formula & case & theory & remark & result \\
\hline
rutile TiO$_{2}$ supercell (8 formula units) with 4 Sc and 4 Sb substituting for Ti atoms & lowest arrangement found, stress-free, space group Cmmm, the ideal rutile cell's axes a ≤ b & r2SCAN+rVV10 & this method missed its lab check; undoped rutile TiO2 comes out much too soft & a-axis soft-mode frequency 255 1/cm; soft-mode frequency along the b axis 255 1/cm; soft-mode frequency (E ∥ c) 399 1/cm; soft-mode share of the a-axis lattice permittivity 0.41; relative contribution of the soft mode to the lattice dielectric constant along b 0.41; soft-mode dielectric strength normalised to the sum over all polar phonons (E ∥ c) 0.95 \\
F in the core of the Σ5 (001) CSL twist boundary in bcc Mo & interstitial, 2.01 solute atoms per nm² & PBEsol + Landauer transport & the same calculation in r2SCAN missed its lab check on pure metals' clean boundaries; may not be converged & RA_doped − RA_clean 0.24 fΩ m²; resistance-area product 1.31 fΩ m²; 1 − T̄ (T̄ = mean electron transmission probability) 62.5 %; Landauer conductance per unit cross-sectional area 0.4775 ×10¹⁵ S/m² \\
bare Pt(111) & HfCl4 adsorbed on a full inhibitor layer of trimethoxy(propyl)silane (bound by Si(nPr)(OMe)3 → SiC6H15O3* + ½ H2; 1.8 per nm²), less one molecule per cell,, 1.67 nm² cell & r2SCAN+rVV10 & - & closest Cl···Pt contact, Cl of the molecule to Pt of the surface 2.43 Å; closest Hf···Pt contact, Hf of the molecule to Pt of the surface 2.69 Å; precursor Hf height above the top non-hydrogen atom of the undisturbed layer -3.0 Å; net charge of the adsorbed molecule by Bader charge analysis -0.06 e \\
hydrogen interstitial defect in amorphous In-Ga-Zn oxide of metal composition In:Ga:Zn = 2:1:3 & mean over samples & HISS & a learned potential made the glass; not checked against measurements & energy below the CB edge at which the formation energies of the most stable +1 site and the most stable -1 site cross (hydride only for charge -1) -0.68 eV \\
Ru(0001) (clean surface) & reaction C4H10O3P* + H2O → BuPO3H2 + OH* at a full inhibitor layer of butylphosphonic acid (bound by BuPO3H2 → PC4H10O3* + ½ H2; 5.7 per nm²), 1.57 nm² cell, gas at 10 Pa & transition-state theory on r2SCAN+rVV10 & this method missed its lab check on layers' densities and losses; a higher saddle may lie on the way; a lower path may exist; other bonds change too & base-10 logarithm of the reverse rate coefficient in s⁻¹ at 250 °C 10.4 \\
SiO$_{2}$/Si$_{0.75}$Ge$_{0.25}$(001) strained to Si & Si dangling bond (backed by two Si and one Ge, a model of the Pb1 centre) near the interface, 1.0 Å into the Si0.75Ge0.25 from interface 1, total charge -1, reaction: Si-H + H in a bond of the channel → bare Si + H2 & HISS & one path at one site in one model; the bonds that change differ from those named; the products have a lower arrangement; the same calculation in HSE06 missed its lab check & reverse activation energy 1.24 eV \\
H-terminated Si(001)-(2×1) except at the reaction site & reaction SiHCl3(g) → SiCl3* + H* (dissociative adsorption) at neighbouring atoms of two dimers in one row (bare Si and bare Si), 2.36 nm² cell & transition-state theory on RPBE//r2SCAN+rVV10 & r2SCAN+rVV10 missed its lab check on barriers & log10(rate/s⁻¹) per free site from the gas at 1 Torr, 400 °C -0.8; log10(rate/s⁻¹) per free site from the gas at 1 Torr, 600 °C -0.1; log10(rate/s⁻¹) per free site from the gas at 1 Torr, 800 °C 0.3; log10(rate/s⁻¹) per free site from the gas at 1 Torr, 1000 °C 0.7 \\
amorphous SiO2 with 4.1 OH per nm² & reaction O-[C6H12BO2]* + MoO2Cl2 → O-MoOCl2(O[C6H12BO2])* at a full inhibitor layer of pinacolborane (bound by HBpin + H* → BC6H12O2* + H2; 2.8 per nm²), less one molecule per cell,, 1.45 nm² cell & optB88-vdW//r2SCAN+rVV10 & not checked against measurements; one patch of a glass that a learned potential made; the slab has a lower form & E$_{TS}$ − E(separated reactants) 0.82 eV; transition-state energy relative to the adsorbed state 1.60 eV; reaction energy with the products still adsorbed, referenced to the separated reactants -0.23 eV \\